| formula | space group | functional | mean interband ε″ (800–2500 nm) |
|---|---|---|---|
| Al2CoY | Cmcm, no. 63 | r2SCAN | 28 |
| Y3Pt2Si2 | Cmcm | r2SCAN | 24 |
| Al5Ba5Si | P-6m2, no. 187 | r2SCAN | 22 |
| Pt9ScY2 | P4/mmm, no. 123 | r2SCAN | 18 |
| CuSrBaGeSi2 | Fmmm, no. 69 | r2SCAN | 13 |
| Sn2ZnMgSr | P4/nmm, no. 129 | r2SCAN | 10 |
| PtCu2Au | Pmmm | r2SCAN | 24 |
| Al2PdCr | P4/mmm, no. 123 | r2SCAN | 15 |